interstitial F at the coincidence interface of tetragonal MoSi2(110) with O-terminated α-quartz SiO2(0001), interfacial solute density of one atom per 1.59 nm², 9:7 surface cells in coincidence at 19°, SiO₂ side strained by 4.4% and 4%
functional: GGA-PBEsol
remark: not checked against measurements; an idealized interface, with no sites tried inside the SiO2; the partner has distorted
segregation energy from an interstitial site in bulk MoSi2 (negative if bound) (most stable site): -6.64 eV

Zn-substituted polar orthorhombic Hf₀.₅Zr₀.₅O₂ with Zn on 3.12% of cation sites and 1.56% of the O sites vacant to compensate it, (111) film, +2% biaxial strain, Zr₁₆Hf₁₅ZnO₆₃ SQS cell, homogeneous polarization switching with polar and spacer layers interchanged
functional: HSE06 on r²SCAN+rVV10 geometries
remark: another path to the same state is lower
calculated band gap (at the transition state): 5.26 eV

HfC (1 1 0) in #225, 16.4 Å slab model cleaved across an interlayer gap of 1.64 Å, relaxed with (1×1) periodicity, each face ending in Hf and C, Hf atom 1.55 Å deeper than the atom nearest the vacuum
functional: r²SCAN
outward displacement from the bulk site: 0.04 Å
lateral displacement from the bulk site: 0.00 Å
Bader charge: 1.99 e
shortest Hf-C distance: 2.256 Å

amorphous In₂O₃, In atom (bonded to 5 O at 2.10 to 2.20 Å), undefected host, quenched structure no. 7
functional: HSE06 on r²SCAN geometries
remark: such values missed their lab check, which had only other elements; a learned potential made the glass
quadrupole coupling C_Q of ¹¹⁵In: 164 MHz

the reaction HCHO* → HCO* + H* on Ir(111) precovered with 1.9 (Cp) per nm², 1.61 nm² cell
functional: harmonic transition-state theory on RPBE//rev-vdW-DF2
remark: the layer has a lower arrangement that the search missed; the saddle is mainly another motion than the bond's breaking
log10 of the forward rate constant in s⁻¹ (200 °C): 12.8
log10 of the forward rate constant in s⁻¹ (300 °C): 12.8
log10 of the forward rate constant in s⁻¹ (400 °C): 12.8
log10 of the backward rate constant in s⁻¹ (300 °C, per site at unit coverages): 5.8

Si dangling bond back-bonded to two Si and one O near the HfSiO₄/Si(001) interface, 0.7 Å into the Si from interface 1, the upper (001) face of Si against HfSiO4, total charge +1, reaction: Si-H + H in a bond of the channel → bare Si + H2
functional: HSE
remark: one path at one site in one model; this method missed its lab check
reverse barrier: 0.69 eV

PtAl in #198, free-standing 1.22 nm thick (100) film, 10 atomic layers, Al/Pt termination on both surfaces, each cut 0.92 Å above the next Al/Pt layer, ordered F adlayer on the top surface at 4.2 atoms/nm², T = 300 K, transport along the higher-conductance in-plane <100> direction
functional: PBEsol + non-self-consistent spin-orbit coupling on rescaled r²SCAN geometries
remark: not checked against measurements
ballistic conductance per width: 4.05 G₀/nm
ballistic conductance per cross-sectional area: 0.258 ×10¹⁵ S/m²
ratio to the bulk's ballistic conductance per area: 1.31
ratio to the bulk's conductivity (at the same constant relaxation time): 1.12
ratio to the clean film's ballistic conductance (along the same crystal direction): 0.871

monoclinic HfO₂ in #14, C_O-V_O pair, O sites with 4 Hf ligands, mean bond length 2.20 Å, and 3 Hf ligands, mean bond length 2.08 Å, net spin moment 1 μB when the charge is +1 and 0 μB when it is 0
functional: r²SCAN
remark: one charge is never the lowest (negative U); such values missed their lab check
relaxation energy (charge +1, from the geometry of charge 0): 0.93 eV
Huang Rhys factor (charge +1, from the geometry of charge 0): 29
effective phonon energy (charge +1, along the +1/0 configuration coordinate): 25 meV
relaxation energy (charge 0, from the geometry of charge +1): 0.99 eV
Huang Rhys factor (charge 0, from the geometry of charge +1): 30
effective phonon energy (charge 0, along the +1/0 configuration coordinate): 27 meV

the aqueous cleavage of the Ta-O bond of TaO(OH)2-OTaO(OH)2 (a cluster model of Ta2O5) by HF, 4 further explicit waters, etchant at 1 mol/L, a path on which the metal first binds the new group
functional: ωB97M-V/SMD//B3LYP-D4
remark: this method missed its lab check; includes the metal's uptake of water; the metal may hold too few waters; forms with a further bridge, which can be much lower, were left out
Gibbs energy of the reactant complex relative to the separated reactants (25 °C): -95.6 kJ/mol
Gibbs energy of the first transition state relative to the separated reactants (Ta-F forms and H transfer, 25 °C): -69.9 kJ/mol
Gibbs energy of the first intermediate relative to the separated reactants (with the bond whole and a new group other than water on the metal, 25 °C): -137.8 kJ/mol
Gibbs energy of the second transition state relative to the separated reactants (2 H transfers, 25 °C): -72.9 kJ/mol
Gibbs energy of the second intermediate relative to the separated reactants (with the bond whole and a new group other than water on the metal, 25 °C): -114.8 kJ/mol
Gibbs energy of the product complex relative to the separated reactants (25 °C): -104.0 kJ/mol

cuprite (Cu₂O), Arᵢ, in the lowest-energy configuration along its migration path
functional: HSE
remark: depends on the cell's size; not checked against measurements
lowest principal value of the elastic dipole (positive if it expands the crystal) (charge 0): 16.1 eV
middle principal value of the elastic dipole (positive if it expands the crystal) (charge 0): 16.6 eV
highest principal value of the elastic dipole (positive if it expands the crystal) (charge 0): 21.0 eV

P21/c ZrO₂, pinned to the (101) surface mesh of the polar phase at +1% biaxial strain, own lowest-energy film orientation
functional: HSE06 on r²SCAN+rVV10 geometries
remark: not checked against measurements
highest filled level relative to the polar Pca21 film's (aligned at the anions): -0.29 eV
lowest empty level relative to the polar Pca21 film's (aligned at the anions): -0.26 eV

NH2NH adsorbed on Rh(211) precovered with 1.7 (EtCp) per nm², 1.78 nm² cell
functional: rev-vdW-DF2
remark: this method missed its lab check on clean surfaces
formation energy (against NH3(g) and H2(g)): 0.57 eV

Si(100) (2×1) surface with two H per dimer, one on each dimer atom, reaction Si-H* + VO(OiPr)3 → Si-VO(OiPr)2* + iPrOH (ligand exchange on a hydrogen-ended surface), A = 1.18 nm² per surface cell
functional: r²SCAN+rVV10
remark: not checked against measurements
adsorption energy before reaction (negative if bound): -0.66 eV
reaction energy (from the separated reactants to the separated products): 0.64 eV
reaction energy (from the separated reactants to the separated products, at the best site found): 0.49 eV
reaction energy (from the separated reactants to the adsorbed products, before desorption): 0.33 eV
desorption energy of the gaseous product: 0.31 eV

reaction Si(CH3)(N(CH3)2)* → N(CH3)2* + SiCH3* on W(110)
functional: harmonic transition-state theory on rev-vdW-DF2
remark: this method missed its lab check on barriers
log10 of the forward rate constant in s⁻¹ (200 °C): 6.1
log10 of the forward rate constant in s⁻¹ (300 °C): 7.4
log10 of the forward rate constant in s⁻¹ (400 °C): 8.4
log10 of the backward rate constant in s⁻¹ (300 °C, per site at unit coverages): 1.5

the reaction MoH2(EtCp)2* → MoH(EtCp)2* + H* on Mo(110) precovered with 9.1 NH per nm², 1.75 nm² cell
functional: RPBE//rev-vdW-DF2
remark: the layer rearranges into a higher form than its reference, and a lower one may exist; an adsorbate's ring lies on the surface, and has nearly left its metal; the layer has a lower arrangement that the search missed; the barrier may be far too high, as the path may not begin at the reactant's lowest pose; the reactant is unbound in this method, so this means little
activation barrier from the adsorbed reactant: 0.17 eV

CH₃CCH₃(ads) → CH₃CCH₂(ads) + H(ads) on Al-terminated NiAl(100)
functional: optB88-vdW//rev-vdW-DF2
remark: the same calculation in rev-vdW-DF2 missed its lab check
activation barrier from the adsorbed reactant: 0.96 eV

Ti diffusion along the coincidence interface of Ru(0001) with Ta-terminated WC-type TaN(0001), matched at 16:13 surface cells, rotated by 13.9°, TaN strained by 2.2% and 2.2%
functional: GGA-PBEsol
remark: the same calculation in r2SCAN missed its lab check; an idealized interface
segregation energy from its most stable site in bulk Ru (negative if bound): -0.21 eV

Mo(PF₃)₄_ads → Mo(PF₃)₃_ads + PF₃_ads on Mo₂N(001) (β phase, Mo/N surface termination)
functional: optB88-vdW//rev-vdW-DF2
remark: this method puts whole depositions too far uphill
reaction energy (each species adsorbed separately): -0.02 eV

In-Ga-Zn oxide (amorphous, 2:3:1 metal atomic ratio), Ga atom (bonded to 4 O; to 5 O without the defect; 3.49 Å from the defect) at an O vacancy (charge +2; the missing O was bonded to 2 In and 2 Ga; nearest metals Ga at 2.1 Å, In at 2.3 Å, Ga at 2.4 Å, In at 2.7 Å and Ga at 3.3 Å)
functional: r²SCAN
remark: not checked against measurements; a learned potential made the glass; without the cell's charged background, about 0.2 eV higher per unit of positive charge; with the core hole its sign may differ
initial-state Ga 1s binding-energy shift (relative to its element's mean in the defect-free film): 0.49 eV
initial-state Ga 1s binding-energy shift (relative to the same atom without the defect): 0.15 eV

Al in Fm-3m, Os on Al's site at the 1/2⟨110⟩ edge dislocation, Burgers vector 1/2⟨110⟩, line along ⟨112⟩, glide plane (111), one defect per 9.8 Å of line
functional: GGA-PBEsol
remark: the same calculation in r2SCAN missed its lab check
binding energy to the dislocation (positive if they attract): 0.22 eV

aqueous-phase ligand exchange [Ag(NO₃)(H₂O)₃] + NO₃⁻ ⇌ [Ag(NO₃)₂(H₂O)₂]⁻ + H₂O, ligand, in any protonation state: nitrate
functional: LC-ωPBE-D3(BJ)/SMD//B3LYP-D4 with no outer waters
remark: the same calculation in ωB97M-V/SMD missed its lab check; the method's mean absolute error on like measurements is 10.4 log units
log10 of the binding constant at 25 °C: -1.3

rutile TiO₂ in #136, Cr_Ti, charge +1, spin 1/2, about C1 symmetry, nucleus: Cr with 6 O at 1.62 to 2.25 Å, part of the defect and with the most spin
functional: HSE
remark: not checked against measurements
quadrupole coupling eQVzz/h of ⁵³Cr: -41.0 MHz
field-gradient asymmetry η: 0.04

rhombohedral Sb2Te3 in R-3m, interstitial Fe
functional: r²SCAN+rVV10 with HSE06 band edges
remark: an unsure finite-size correction; a lower state may be missing; spin-orbit coupling matters here, and is left out; less sure for a partly filled d or f shell; a charge may not be stable; this method missed its lab check
transition level above valence band (+2/+1): 0.10 eV
transition level below conduction band (+2/+1): 0.33 eV

α-cristobalite SiO2(101) with 4.9 single silanols per nm², band of the antisymmetric deformation of CH3 bonded to C (2 modes per cell) at the reacting site after the step O-SiMe3* + ZnEt2 → O-ZnEt* + SiMe3Et (earlier: SiMe3(NMe2) binds at O-H and loses NMe2 as HNMe2), 1.6 nm² cell
functional: GGA-PBEsol
remark: not checked against measurements; the product may have lower forms
infrared intensity (per cell, field normal to the surface): 3.0 km/mol